DFT results

## InAlP2 in I-42d
derived from a search for surface states (r2SCAN) results
remark: may differ on a face or cut of like energy
bulk bandgap retention at the surface with a semilocal functional: 84 %

## monoclinic HgZn$_{3}$Ga$_{4}$Sb$_{4}$Te$_{4}$ in Cm, #8, ISPIN = 1
r2SCAN+rVV10 results
calculated VBM–CBM gap: 0.81 eV

## norbergite-type Al$_{3}$BO$_{6}$
HSE06 results
cell volume per atom: 8.2 Å³ per atom

## trigonal ScHf$_{6}$N$_{9}$ in P-31m, #162
r²SCAN results
E$_{form}$: -1.81 eV per atom

## hexagonal Zr$_{2}$N$_{2}$Te(0001) surface in P6$_{3}$/mmc, #194
r²SCAN results
vacuum work function: 5.20 eV

## monoclinic PbLaBi$_{10}$OSe$_{8}$ in Cm, #8
r2SCAN+rVV10 results
cell volume per atom: 30.1 Å³ per atom

## monoclinic Li$_{4}$Hg$_{2}$Al$_{2}$SiS$_{9}$ in C2, #5
r²SCAN results
E$_{form}$: -1.09 eV per atom

## Pt2BP7F24 in Pm, (031) surface
r2SCAN+rVV10 results
γ$_{surf}$: 0.11 J/m2

## monoclinic silver mercury iodide (Ag$_{2}$HgI$_{4}$) in P2/m, #10, (110) facet
r2SCAN+rVV10 results
γ$_{surf}$: 0.20 J/m2

## rhombohedral Mo$_{3}$S$_{4}$(10-11) surface in R-3, #148, slab: large
the study of adsorption in BEEF-vdW (on RPBE's structures) results
BEEF-vdW ensemble uncertainty in the H adsorption energy: 0.11 eV

## cubic CoNiBe$_{2}$(100) surface in Fm-3m, #225, ISPIN = 1
r²SCAN results
γ$_{surf}$: 2.99 J/m2

## tetragonal Ta$_{3}$Ir$_{4}$Al$_{2}$Sb$_{3}$ in P-42m, #111
r2SCAN+rVV10 results
K$_{0}$: 189 GPa

## ScZr3C2NHF in R3m
r²SCAN results
E$_{form}$: -1.63 eV per atom

## monoclinic ordered Ba$_{0.75}$Sr$_{0.25}$O$_{2}$ in C2/m, #12
HSE06 results
calculated VBM–CBM gap: 3.95 eV

## triclinic MgCd$_{11}$Zn$_{11}$BeO$_{24}$ in P1, #1
B3LYP results
ρ: 5.82 g cm⁻³
energy relative to competing phases: 60 meV per atom

## Hf9Al4C6 in C2/m
r²SCAN results
ρ: 10.62 g cm⁻³
crystal binding energy relative to isolated atoms: 7.05 eV per atom
total density of states (TDOS) at E$_{F}$: 0.178 per eV per atom

## monoclinic Ba$_{4}$CuNiTi$_{2}$O$_{12}$ in C2/m, #12
r²SCAN results
cell volume per atom: 13.5 Å³ per atom

## triclinic TlGa$_{5}$(OH)$_{6}$F$_{12}$ in P-1, #2
HSE06 results
calculated VBM–CBM gap: 4.05 eV

## cubic Ho$_{3}$Ni$_{6}$Si$_{2}$ in Im-3m, #229
r²SCAN results
ρ: 9.20 g cm⁻³
energy relative to competing phases: -14 meV per atom
total density of states (TDOS) at E$_{F}$: 0.25 per eV per atom

## Li2Ta5Ru3Ir3Al2Sn3 in C2, (20-1) surface
r²SCAN results
remark: may be polar
γ$_{surf}$: 2.33 J/m2

## B3C26N3 in R3m
r2SCAN+D4 results
K$_{0}$: 156 GPa

## tetragonal Ba$_{3}$Ho$_{2}$O$_{5}$Cl$_{2}$ in I4/mmm, #139
r²SCAN results
K$_{0}$: 73 GPa

## trigonal CdSn$_{4}$Se$_{5}$ in P3m1, #156
the study of doping limits (r2SCAN+rVV10, against HSE06's band edges) results
E$_{pin}$(p-type) − E$_{VBM}$: -0.24 eV
E$_{C}$ − E$_{F}$ at the n-type doping limit: 0.28 eV

## Cd(ClO4)2 in Pa-3, carriers: electrons
HSE06 results
min[E$_{CB2}$(k) − E$_{CB1}$(k)] for k near the CBM (HSE06, up to 5 eV): 1.96 eV